DFT results

HSE06 gives neutral tantalum on the ruthenium site (Ta_Ru) (next to 4 Nb, 5 Ru and 4 Ta) in tetragonal TiTaNbRu3 [P4mm] (24-atom cell, μi = μi(pure element)) (remark: doubtful: it includes the strain energy of another functional's geometry) a defect formation energy of 0.6 eV.
PET-OMat-S (machine-learned potential) predicts that orthorhombic Co2Ni2GeSi3(110) [Fmm2] (11.0 Å thick film) has a surface energy of 1.1 J/m².
PBEsol gives monoclinic Sr2AgAl [P21/m] an elastic Debye temperature of 164.8 K.
HSE06+D3(BJ) predicts that a neutral vacant sulfur site (Va_S) (2-fold site) in monoclinic Sb2S2Se [C2/m] (30-atom cell, μi = μi(pure element)) (remark: doubtful: it includes the strain energy of another functional's geometry) has a defect formation energy of 2.0 eV.
r²SCAN gives a neutral Cu-on-Ni antisite (site 6 of 7) in CoNi14Cu [Amm2] (48-atom cell) a density of states within about 0.4 eV of the Fermi level of 1.151 states/eV per atom, a spin polarisation near the Fermi level of -73.60 %, a net spin moment of the cell of 34.19 μB and a largest spin moment on one atom of 2.026 μB.
r²SCAN predicts that a substitutional vanadium impurity at the chromium site in cubic TaWCr2 [Fm-3m] (sublattice concentration 1/16) has a lattice constant a of 6.094 Å, a mean distance from the doped site to its 8 nearest neighbours of 2.658 Å and a change in volume per atom of 0.368 %.
PET-OMAD-S (machine-learned potential) predicts that HfZrBiSb [P-3m1] has a bulk modulus of 98 GPa.
r²SCAN predicts that α-TeVO4 [P21/c] has a shortest distance between two atoms of 1.693 Å.
r²SCAN gives Hg substituting for Zn (next to 12 Zn) in TaZn7 [Fm-3m] (1 in 28) a lattice constant a of 7.832 Å, a mean distance from the doped site to its 12 nearest neighbours of 2.830 Å and a change in volume per atom of 1.513 %.
HSE06 gives cubic K2LiRhF6 [Fm-3m] a theoretical band gap of 4.5 eV.
PBEsol gives tetragonal BaMgAg(100) [P4/nmm] (11.7 Å thick film) a theoretical band gap of 0.0 eV.
PBEsol gives monoclinic NbW2Mo8(100) [C2/m] (16.8 Å thick film) a work function of 4.1 eV.
HSE06 gives tetragonal ScHfRhZn(110) [P4mm] (6.9 Å thick film) a work function of 4.0 eV.
HSE06 predicts that tetragonal LaSc2In3(101) [P4/mmm] (10.3 Å thick film) has a theoretical band gap of 0.0 eV.
r2SCAN+D3(BJ) gives a 2D sheet of monoclinic Hf2ZrTiTe8 [C2/m] (N = 2 layers) a mean distance to the nearest neighbour of 2.842 Å, a height between the outermost atoms of 10.33 Å and a mean spacing of the layers of 6.744 Å.
AM05 gives a substitutional platinum impurity at the magnesium site (Pt_Mg) in normal spinel MgAl2O4 (sublattice concentration 1/8) a net spin moment of the cell of 2 μB and a largest spin moment on one atom of 1.294 μB.
r²SCAN predicts that monoclinic WTaAs3(100) [C2/m] (11.0 Å thick film) has a mean distance to the nearest neighbour of 2.532 Å, a distance between the film's outermost nuclei of 9.146 Å and a shortest distance between two atoms of 2.476 Å.
PBEsol predicts that tetragonal K2CdSnS4(100) [I-4] (7.2 Å thick film) has an ionization potential of 5.8 eV.
HLE16 gives Cu2CdI4 [Fmm2] a hole mass (harmonic mean over directions) of 1.066 m_e.
rVV10 gives orthorhombic CeCrS3 [Pnma] a density of states within about 0.4 eV of the Fermi level of 1.163 states/eV per atom, a spin polarisation near the Fermi level of 60.72 % and a largest spin moment on one atom of 2.474 μB.
HSE06 gives orthorhombic MgAg2TeSe4(110) [Imma] (13.9 Å thick film) (remark: doubtful: it includes the strain energy of another functional's geometry) a surface energy of 0.2 J/m².
vdW-DF-C09 gives neutral hydrogen in an interstitial position (H_i) in tetragonal PtNi4 [I4/m] (nickel-rich, 30 atoms/cell) (remark: doubtful: it includes the strain energy of another functional's geometry) a defect formation energy of 0.0 eV.
PBEsol predicts that tetragonal Ba2MgAg7 [P-4m2] has a density of states within about 0.4 eV of the Fermi level of 0.396 states/eV per atom.
r²SCAN gives a substitutional rhenium impurity at the manganese site (Re_Mn) in cubic WMn4Al [F-43m] (sublattice concentration 1/16) a density of states within about 0.4 eV of the Fermi level of 0.725 states/eV per atom, a spin polarisation near the Fermi level of 41.65 % and a largest spin moment on one atom of 1.674 μB.